Simulation summary

BaV₃(BO₃)₄ in P1, triclinic by r²SCAN+U -> electron mass (at 17° from a) 15 m_e, electron mass (at 21° from [101]) 24 m_e
RaNiF₄ in Cmc2₁, orthorhombic by r²SCAN+U -> electron mass (along a) 5.9 m_e, electron mass (along c) 10 m_e
CsZnUSe₃ in Cmcm, orthorhombic by r²SCAN+rVV10 -> electron mass (along a) 0.24 m_e, electron mass (along c) 0.59 m_e, electron mass (along b) 1.4 m_e
anti-CdCl2-type Cs₂O by r²SCAN+rVV10 -> electron mass (in the ab plane) 0.37 m_e, electron mass (along c) 0.42 m_e
C₁₈H₁₂N₂O₂ in P-1, triclinic by r²SCAN+rVV10 -> electron mass (at 2° from [1−10]) 4.1 m_e, electron mass (at 28° from [110]) 9.6 m_e
C4H8CuN2O4 in P21/c by r²SCAN+rVV10 -> electron mass (at 19° from c) 14 m_e, electron mass (along b) 19 m_e
KAgMgCl6 in C2 by r²SCAN+rVV10 -> electron mass (along b) 1.6 m_e, electron mass (at 8° from [101]) 18 m_e, electron mass (at 8° from [10−1]) 33 m_e
TlMgBr₂Cl in P4/mmm, tetragonal by r²SCAN+rVV10 -> electron mass (in the ab plane) 0.38 m_e, electron mass (along c) 0.29 m_e
Ba8ZrTi7O24 in I4mm by DFT-r2SCAN -> electron mass (in the ab plane) 0.50 m_e
Na₂TbDyTe₄ in P2/m, monoclinic by r²SCAN+rVV10 -> electron mass (at 4° from a) 0.39 m_e, electron mass (along b) 0.41 m_e, electron mass (at 4° from the normal to the ab plane) 0.62 m_e
TiGeO4 in I-4m2 by DFT-r2SCAN -> electron mass (in the ab plane) 0.80 m_e
BaGeO2S in Cmcm by DFT-r2SCAN -> electron mass (along c) 0.32 m_e, electron mass (along b) 0.48 m_e, electron mass (along a) 1.0 m_e
Rb₄As₂Se₅ in Cm, monoclinic by r²SCAN+rVV10 -> electron mass (along b) 0.60 m_e, electron mass (at 18° from [101]) 0.98 m_e, electron mass (at 8° from [10−1]) 3.0 m_e
C₈H₁₄N₄O in P-1, triclinic by r²SCAN+rVV10 -> electron mass (at 18° from [1−10]) 3.4 m_e, electron mass (at 15° from [101]) 4.8 m_e
SeOF2 in P21 by r²SCAN+rVV10 -> electron mass (at 8° from a) 1.8 m_e, electron mass (along b) 7.7 m_e, electron mass (at 8° from the normal to the ab plane) 8.2 m_e
LiCmO₂ in P2₁/c, monoclinic by DFT-r2SCAN -> electron mass (along b) 0.84 m_e, electron mass (at 4° from the normal to the ab plane) 0.96 m_e, electron mass (at 4° from a) 1.1 m_e